harmonic phonons in HSE06 (with PBEsol+U's Born charges) run on V2Y2O7 (Fd-3m, No. 227) finished: wavenumber of the lowest-lying q = 0 optical phonon at the HSE06 level (negative for an unstable mode) = 57 cm⁻¹, HSE06 highest zone-center phonon frequency without the non-analytical correction = 774 cm⁻¹, phonon ω_min over cell-doubling q (HSE06, < 0 if imaginary) = -52 cm⁻¹, HSE06 imaginary soft-mode frequency (most negative value, 0 if none) = -52 cm⁻¹, maximum phonon frequency (HSE06) = 797 cm⁻¹